* a-InGaZnO4, O atom (bonded to 3 In and 1 Ga; 3.98 Å from the defect) at interstitial H (charge -1; as H on metal; nearest metals Zn at 1.7 Å, In at 1.9 Å, Zn at 2.4 Å, In at 3.1 Å and Ga at 3.5 Å): r²SCAN (remark: such values missed their lab check; a learned potential made the glass; usually not the lowest form at this charge) ¹⁷O C_Q -2.61 MHz, asymmetry parameter of the nuclear quadrupole interaction 0.77